First-principles data

We ran rev-vdW-DF2 on ZrHfS3Se (space group Cm) and found that its theoretical band-gap energy is 0.47 eV.